compound; space group; system; functional; energy of formation [eV]
Ba2BiInSe5; Cmc21, #36; neutral indium-site vacancy (V_In), In-rich conditions; r2SCAN+rVV10; 4.0